PET-OMAD-S (machine-learned potential) predicts that ordered HfSi₀.₇₅Ge₀.₂₅ (Pm3̄m) has a bulk modulus of 122 GPa. optPBE-vdW gives a neutral W vacancy in W3Ni2N (P4132) (24-atom cell, from the pure elements) (remark: doubtful: it includes the strain energy of another functional's geometry) a formation energy of 1.56 eV. BEEF-vdW predicts that a neutral Ge vacancy (6-fold site) in SnGe3Si2N8 (C2/m) (28-atom cell, from the pure elements) (remark: doubtful: it includes the strain energy of another functional's geometry) has a formation energy of 5.82 eV. SCAN+rVV10 predicts that Ir₂Si (Pnma) has a density of states within about 0.4 eV of the Fermi level of 0.425 states/eV per atom.